DFT results

* wurtzite AlN alloyed with Zn and V at 25% and 12.5% of the cation sites, respectively, fully relaxed, one Al30Zn12V6N48 SQS, uniform switching through the layered hexagonal (P6_3/mmc) structure: r2SCAN (remark: the same calculation in r2SCAN+rVV10 missed its lab check; real films switch at far lower fields) intrinsic coercive field from max. dE/dP along the path, forward switching 24.1 MV/cm, backward-switching intrinsic Ec, from the steepest gradient of the energy–polarization path 24.2 MV/cm
* an adatom of Cl on free-standing monolayer 2H-WSe2: rev-vdW-DF2 (remark: its spin or shape changed in this method; not checked against measurements) binding energy of the free neutral atom to the sheet (positive if bound) 1.14 eV
* first intermediate in the aqueous cleavage of the Si-O bond of Si-OH at a corner of the cage Si4O6, whose other corners bear H (a cluster model of SiO2) by HF2⁻, 3 further explicit waters, etchant at 1 mol/L, associative path; at this point: adduct: ωB97M-V/SMD//B3LYP-D4 Wiberg bond order between the central Si and the leaving O 0.72, IAO charge on the central Si atom 1.90 e, IAO partial charge of the leaving oxygen atom -0.86 e, Wiberg bond order (WBO) of the new silicon–fluorine bond 0.51
* initially bare amorphous HfO2, after replacing 7.5 O per nm² by 2 F each, 1.20 nm² cell: r2SCAN+rVV10 (remark: a rebuilt layer, which a real surface needn't reach; one patch of a glass that a learned potential made; the slab may be too thin) E_HOMO of the slab's top half (vs. vacuum level) -8.88 eV, conduction band minimum of the slab's upper half relative to vacuum -4.28 eV
* NbSi2(10-10) slab (#181), outer planes as cut: Si2/Si/Nb2/Si at depths of 0.0/0.7/1.4/2.2 Å: rev-vdW-DF2 (remark: not checked against measurements) surface energy γ (at mid-range chemical potentials) 2.14 J/m^2, surface energy γ (Si-poor limit) 2.23 J/m^2, surface energy γ (Si-rich limit) 2.05 J/m^2
* 4H-SiC (#186), Na substituting for Si, 4H, Si(k) site, neutral charge state, 3 unpaired electrons, defect concentration 1×10²⁰ cm⁻³: r2SCAN + T-matrix and Boltzmann transport (remark: this method missed its lab check; leaves out scattering by the defect's spin or reorientation; the change in the bonds probably reaches beyond the atoms calculated) mean defect-induced phonon scattering rate at 2 THz 0.73 ns⁻¹, mean defect-induced phonon scattering rate at 3 THz 4.7 ns⁻¹, mean defect-induced phonon scattering rate at 4 THz 30 ns⁻¹, mean defect-induced phonon scattering rate at 6 THz 220 ns⁻¹, mean defect-induced phonon scattering rate at 8 THz 120 ns⁻¹, mean defect-induced phonon scattering rate at 12 THz 110 ns⁻¹
* Zn in place of one Al atom 1.1 Å below the Al-terminated Al3Ti(110) surface: r2SCAN+rVV10 on rescaled rev-vdW-DF2 geometries (remark: the same calculation in rev-vdW-DF2 missed its lab check on pure metals) substitutional energy of Zn at the Al site (μ_Zn and μ_Al from the pure solids) 0.61 eV, E_seg (vs. equivalent site 4.0 Å deep, negative when this site is preferred) 0.00 eV
* the aqueous cleavage of the Si-O bond of Si(OH)F2-OSiH3 (a cluster model of SiO2) by HF2⁻, 6 further explicit waters, etchant at 1 mol/L, associative path: ωB97M-V/C-PCM//B3LYP-D4 (remark: this method missed its lab check; the change with temperature is unreliable) log₁₀(k_TST/s⁻¹) per bond (80 °C, [etchant] = 1 M) 6.1
* Ir (#225), sulfur interstitial at the 60-degree dislocation with a 1/2⟨110⟩ Burgers vector, b = 1/2⟨110⟩, line direction ⟨110⟩, slip plane (111), defect spacing of 8.1 Å along the line: PBEsol bulk value of the shortest S bond length 2.15 Å, Löwdin charge of S in the bulk 0.48 e
* β-Si3N4(0001) with 6.0 OH and 6.0 NH per nm², etch step (*N)SiF3 + HF(g) + H2O(g) → *NH + H2O(g) + SiF4(g) (HF breaking the last Si-N back bond, with H2O as the proton's relay; once the site has reacted with 2 HF), 1.50 nm² cell: transition-state theory on rev-vdW-DF2//r2SCAN+rVV10 (remark: r2SCAN+rVV10 missed its lab check on barriers; the surface is metastable, as it has a lower form) log10 of the rate constant in s⁻¹ for passage from the adsorbed state through the TS at 25 °C -5.7, log10 of the rate constant in s⁻¹ for passage from the adsorbed state through the TS at 250 °C 1.6, log10 of the rate constant in s⁻¹ for passage from the adsorbed state through the TS at 600 °C 5.6
* TiSi2 (#70), Fe substituting for Ti, a < b < c: PBEsol (remark: not checked against measurements; it's magnetic in only some functionals) defect formation energy relative to the lowest-energy Fe site at the Ti-rich limit where a native defect becomes spontaneous 0.75 eV, defect formation energy relative to the lowest-energy Fe site at the Si-rich limit where a native defect becomes spontaneous 0.00 eV, ΔEf relative to the most stable Fe site (midpoint chemical potentials) 0.00 eV
* Y-doped monoclinic Hf0.5Zr0.5O2 (P21/c) with Y on 6.25% of cation sites and charge-compensating vacancies on 1.56% of O sites, in-plane lattice fixed to the polar phase's (111) plane at +3% biaxial strain, most stable orientation of this phase, one Hf15Zr15Y2O63 special quasirandom structure: LDA (remark: not checked against measurements) ΔE relative to the polar Pca2_1 film -38.1 meV per formula unit
* pair of neutral Fe and Rh atoms in vacuum, b = 0 trajectory on the lowest electronic state found, as a function of relative translational energy: scalar-relativistic Hartree-Fock (remark: not checked against measurements) closest-approach distance at 3000 eV 0.4242 Å
* gaseous AlHMeCl, name: chlorohydrido(methyl)aluminium: binary-encounter-Bethe (BEB) theory on Hartree-Fock orbitals with an ωB97M-V threshold (remark: not checked against measurements) ionization rate constant Kiz for Maxwellian electrons at Te = 2 eV 1.8e-16 m³/s, ionization rate constant Kiz for Maxwellian electrons at Te = 3 eV 1.7e-15 m³/s, ionization rate constant Kiz for Maxwellian electrons at Te = 5 eV 1.2e-14 m³/s, ionization rate constant Kiz for Maxwellian electrons at Te = 10 eV 6.7e-14 m³/s
* pristine tetragonal SrTiO3(001) with SrO termination, etch step *Sr + *OH + HCl(g) → *Sr-Cl + H2O(g) (HCl turning OH into H2O, with its Cl going to Sr; once the site has reacted with 1 HCl), 1.21 nm² slab cell: r2SCAN+rVV10 (remark: the saddle covers only a later part of the step) qTS(Ti) of the reacting atom (Bader) 2.31 e, qTS(O) of the reacting atom (Bader) -1.38 e, qTS(Cl) of the reacting atom (Bader) -0.40 e, qTS(H) of the reacting atom (Bader) 0.36 e
* amorphous InGaZnO4 (cooled at 270 K/ps), O atom (bonded to 3 In and 1 Zn; 2.83 Å from the defect) at an O vacancy (charge +2; the missing O was bonded to 2 In and 2 Zn; nearest metals In at 2.4 Å, Zn at 2.4 Å, In at 2.4 Å, Zn at 2.5 Å and Zn at 3.2 Å): LAK on r2SCAN geometries (remark: such values missed their lab check; a learned potential made the glass) ¹⁷O C_Q -2.69 MHz